{"compound": "W4S7Se", "space_group": "Pm", "system": "-1.6% biaxial strain in the (001) plane", "method": "GFN1-xTB (tight binding)", "mean atomic volume [Å³/atom]": 16.8}
{"compound": "BaB2ZrO6", "space_group": "R-3", "system": "-1% biaxial strain in the (0001) plane", "method": "PW91", "conduction-band effective mass [mₑ]": 1.61}
{"compound": "MgNiTi2O6", "space_group": "R3", "system": "+2% biaxial strain in the (0001) plane, other dimensions held", "method": "HSE", "calculated E_gap [eV]": 4.44}
{"compound": "ZrSnSe4", "system": "2D sheet, +4.8% uniaxial strain in its plane, at right angles to a shortest lattice vector", "method": "PET-MAD-S 1.6 (machine-learned potential)", "energy relative to the unstrained structure [meV atom⁻¹]": 15.13, "σ_2D (uniaxial, tensile positive) [N/m]": 2.350}